Crystal, Space group, Theory, Result
La2Ir3AgSn4, P-4m2, r2SCAN, mean Bader charge (La) 1.63 e; mean Bader charge (Ir) -1.45 e; mean Bader charge (Ag) -0.34 e; mean Bader charge (Sn) 0.36 e
As2Pd2Yb, "I4/mmm, #139", r2SCAN, mean Bader charge (Yb) 1.51 e; mean Bader charge (Pd) -0.34 e; mean Bader charge (As) -0.42 e
K2ZnHfO4, I-4, r2SCAN, mean Bader charge (K) 0.84 e; mean Bader charge (Zn) 1.30 e; mean Bader charge (Hf) 2.49 e; mean Bader charge (O) -1.37 e
Ni4P4Ti3, "Pm, #6", r2SCAN, mean Bader charge (Ti) 1.49 e; mean Bader charge (Ni) -0.10 e; mean Bader charge (P) -1.02 e